First-principles data

Task: estimate the ωB97M-V/C-PCM//B3LYP-D4 result for the aqueous cleavage of the Si-O bond of Si(OSiH3)3-OH (a cluster model of SiO2) by water (helped by NH3) (3 further explicit waters, etchant at 1 mol/L, associative path) (remark: this method missed its lab check; the change with temperature is unreliable).
Answer: log10 of the Eyring rate per bond in s⁻¹ (80 °C, 1 mol/L of etchant) 1.7

Task: estimate the ωB97M-V/C-PCM//B3LYP-D4 result for H2F3⁻-mediated Si–N bond breaking in the Si(OH)F2-NHSiH3 cluster model of silicon nitride in water (extra explicit waters: 3, etchant: 1 M, mechanism: associative) (remark: this method missed its lab check; the change with temperature is unreliable; ωB97M-V's Si-N barriers are far below those from measured etch rates).
Answer: log10 of the Eyring rate per bond in s⁻¹ (80 °C, 1 mol/L of etchant) 6.7